IrB2 (iridium diboride) (space group Pmmn, no. 59) (at 20 GPa) was studied in DFT (PBEsol), where its reflectance at 589 nm equals 56.32 %, its refractive index at 589 nm equals 2.258, its extinction coefficient at 589 nm equals 3.172, its refractive index at 193 nm equals 2.346 and its extinction coefficient at 193 nm equals 1.744.
Within TM, In5CoY (space group P4/mmm, no. 123) (uniaxial strain ∥ [001]: +2.4%) is found to have a reflectance at 589 nm of 66.59 %, a refractive index at 589 nm of 3.508, an extinction coefficient at 589 nm of 4.656, a refractive index at 193 nm of 0.664 and an extinction coefficient at 193 nm of 2.219.
Within DFT (PBEsol), Sc2CoNiZn2 (space group Pmna) is found to have a reflectance at 589 nm of 59.02 %, a refractive index at 589 nm of 2.897, an extinction coefficient at 589 nm of 3.618, a refractive index at 193 nm of 1.358 and an extinction coefficient at 193 nm of 1.735.
Ba4PbSeI2 (space group P2/m) (-4.5% biaxial strain in the (001) plane) was studied in DFT (LDA), where its reflectance at 589 nm equals 25.21 %, its refractive index at 589 nm equals 2.407, its extinction coefficient at 589 nm equals 1.125, its refractive index at 193 nm equals 1.614 and its extinction coefficient at 193 nm equals 1.559.
BiRu2O6 (space group P-31m, no. 162) was studied in DFT (PBEsol), where its reflectance at 589 nm equals 20.02 %, its refractive index at 589 nm equals 2.464, its extinction coefficient at 589 nm equals 0.569, its refractive index at 193 nm equals 1.858 and its extinction coefficient at 193 nm equals 1.640.
Bi2SbS2 (space group C2/m, no. 12) was studied in DFT (PBEsol), where its reflectance at 589 nm equals 53.24 %, its refractive index at 589 nm equals 5.259, its extinction coefficient at 589 nm equals 2.411, its refractive index at 193 nm equals 0.819 and its extinction coefficient at 193 nm equals 1.885.
D019 InTi3 (space group P63/mmc, no. 194) was studied in DFT (PBEsol), where its reflectance at 589 nm equals 51.20 %, its refractive index at 589 nm equals 3.172, its extinction coefficient at 589 nm equals 2.932, its refractive index at 193 nm equals 1.795 and its extinction coefficient at 193 nm equals 2.294.
Within DFT (r2SCAN), PtRh2Mg6 (space group P-3m1, no. 164) (+2% biaxial (0001) strain at constant perpendicular cell length) is found to have a reflectance at 589 nm of 53.41 %, a refractive index at 589 nm of 2.302, an extinction coefficient at 589 nm of 2.976, a refractive index at 193 nm of 0.926 and an extinction coefficient at 193 nm of 1.572.
VTi2Si2 (space group P4/mbm, no. 127) (at the lattice parameters of Hf2VSi2) was studied in DFT (PBEsol), where its reflectance at 589 nm equals 53.16 %, its refractive index at 589 nm equals 3.335, its extinction coefficient at 589 nm equals 3.112, its refractive index at 193 nm equals 1.717 and its extinction coefficient at 193 nm equals 2.679.
AgSbSn (space group R-3m) was studied in DFT (PBEsol), where its reflectance at 589 nm equals 83.63 %, its refractive index at 589 nm equals 1.163, its extinction coefficient at 589 nm equals 4.872, its refractive index at 193 nm equals 0.671 and its extinction coefficient at 193 nm equals 1.954.
Within AM05, CoB (cobalt monoboride) (space group Pnma, no. 62) is found to have a reflectance at 589 nm of 62.06 %, a refractive index at 589 nm of 2.857, an extinction coefficient at 589 nm of 3.905, a refractive index at 193 nm of 2.135 and an extinction coefficient at 193 nm of 1.964.
Experimentally, ZrSi2 (Cmcm) has a refractive index of 3.544. Within DFT (r2SCAN), C49 zirconium disilicide is found to have a reflectance at 589 nm of 52.07 %, a refractive index at 589 nm of 4.276, an extinction coefficient at 589 nm of 2.801, a refractive index at 193 nm of 1.688 and an extinction coefficient at 193 nm of 2.982.
Within DFT (PBEsol), CaZnCdSeO6 (space group R3) (on the lattice of CaZnCdTeO6) is found to have a reflectance at 589 nm of 18.68 %, a refractive index at 589 nm of 2.505, an extinction coefficient at 589 nm of 0.192, a refractive index at 193 nm of 2.331 and an extinction coefficient at 193 nm of 0.854.
Within DFT (PBEsol), VCa2O4 (space group I-42d, no. 122) (nonmagnetic calculation) is found to have a reflectance at 589 nm of 10.68 %, a refractive index at 589 nm of 1.969, an extinction coefficient at 589 nm of 0.053, a refractive index at 193 nm of 2.075 and an extinction coefficient at 193 nm of 1.095.
GaTaHfC (space group P-3m1, no. 164) was studied in LAK, where its reflectance at 589 nm equals 46.91 %, its refractive index at 589 nm equals 3.265, its extinction coefficient at 589 nm equals 2.532, its refractive index at 193 nm equals 1.913 and its extinction coefficient at 193 nm equals 2.015.
Within DFT (r2SCAN), CoCuAl2 (space group I4/mmm) is found to have a reflectance at 589 nm of 40.15 %, a refractive index at 589 nm of 2.895, an extinction coefficient at 589 nm of 2.044, a refractive index at 193 nm of 1.540 and an extinction coefficient at 193 nm of 2.428.
Within WC, PtNb2 (space group I4/mcm, no. 140) is found to have a reflectance at 589 nm of 59.79 %, a refractive index at 589 nm of 3.537, an extinction coefficient at 589 nm of 3.821, a refractive index at 193 nm of 1.465 and an extinction coefficient at 193 nm of 2.113.
Within DFT (PBEsol), TaP (tantalum phosphide) (space group I41md, no. 109) is found to have a reflectance at 589 nm of 49.48 %, a refractive index at 589 nm of 4.288, a refractive index at 193 nm of 2.467 and an extinction coefficient at 193 nm of 2.767.
Within DFT (PBEsol), ZrVCN (space group P4mm, no. 99) (remark: doubtful: two programs disagree under PBEsol) is found to have a reflectance at 589 nm of 39.14 % and an extinction coefficient at 589 nm of 2.001.
Within SG4, B19 PtTi (+4.5% axial strain along [010] at fixed cross-section) is found to have a reflectance at 589 nm of 49.34 %, a refractive index at 589 nm of 3.454, an extinction coefficient at 589 nm of 2.727, a refractive index at 193 nm of 1.379 and an extinction coefficient at 193 nm of 2.427.
In experiments on Co (P63/mmc), the refractive index is 1.1 (at 230 nm). Within DFT (r2SCAN), Co (space group Pm-3n) is found to have a reflectance at 589 nm of 59.51 %, a refractive index at 589 nm of 2.296, an extinction coefficient at 589 nm of 3.438, a refractive index at 193 nm of 1.290 and an extinction coefficient at 193 nm of 1.405.
Within rev-vdW-DF2, Ti4S2Se5Te (space group P3m1, no. 156) is found to have a reflectance at 589 nm of 34.66 %, a refractive index at 589 nm of 2.561, an extinction coefficient at 589 nm of 1.731, a refractive index at 193 nm of 1.085 and an extinction coefficient at 193 nm of 1.495.
Within DFT (PBEsol), PtCo3Al4 (space group P4/mmm) is found to have a reflectance at 589 nm of 47.63 %, a refractive index at 589 nm of 2.583, an extinction coefficient at 589 nm of 2.625, a refractive index at 193 nm of 2.163 and an extinction coefficient at 193 nm of 2.332.
GaSb3S3Te3 (space group Pm, no. 6) (uniaxial strain ∥ [010]: -1.5%) was studied in rev-vdW-DF2, where its reflectance at 589 nm equals 59.63 %, its refractive index at 589 nm equals 4.481, its refractive index at 193 nm equals 1.344 and its extinction coefficient at 193 nm equals 1.695.